DFT results

1. β-Si3N4 (P63/m), C on Si's site next to Ge on Si's site, charge 0, atom: C with 4 N at 1.50 to 1.56 Å, part of the defect: r²SCAN ground-state partial charge on carbon from Bader analysis 1.21 e
2. Ru(0001) with one hcp-bound O atom per four top-layer Ru atoms (2×2 periodicity), C atom (in C4F5; bonded to 2 F and C, and to Ru of the surface) of reacted hexafluorobutadiene (split into F (on Ru) and C4F5 (on O and Ru)), 0.99 nm⁻² coverage: r2SCAN on r2SCAN+rVV10 geometries (remark: other products may be lower) initial-state Bader charge of C (no core hole) 0.87 e, net Bader charge of the core-ionized carbon atom, core-hole charge included 0.11 e, number of electrons gained by the adsorbate on core-hole formation from Bader analysis, which overestimates the charge transfer 0.88
3. Ir(111) surface with a 1/4 ML (2×2) oxygen overlayer in fcc hollow sites, C atom (bonded to H and 2 C, and to Ir of the surface; C-C 1.42 to 1.49 Å, C-surface Ir 2.23 Å) of intact adsorbed pyrrole, 0.98 nm⁻² coverage: r2SCAN on r2SCAN+rVV10 geometries (remark: a bond of the surface opens) initial-state Bader charge of C (no core hole) -0.10 e, net Bader charge of the core-ionized carbon atom, core-hole charge included -1.15 e, number of electrons gained by the adsorbate on core-hole formation from Bader analysis, which overestimates the charge transfer 0.86
4. OH-terminated α-cristobalite SiO2(101) bearing 4.9 single Si–OH groups per square nanometer, C atom (in C3H10HfNO2; bonded to 2 H, N and C) of the adsorbed product of the step O-Hf(NEtMe)2(OH)* + H2O → O-Hf(NEtMe)(OH)2* + HNEtMe (earlier: Hf(NEtMe)4 binds at O-H and loses NEtMe as HNEtMe, then H2O replaces the grafted group's NEtMe with OH, releasing HNEtMe), 0.61 nm⁻² coverage: r2SCAN on r2SCAN+rVV10 geometries (remark: the product may have lower forms) initial-state Bader charge of C (no core hole) 0.40 e, net Bader charge of the core-ionized carbon atom, core-hole charge included -0.74 e, number of electrons gained by the adsorbate on core-hole formation from Bader analysis, which overestimates the charge transfer 0.10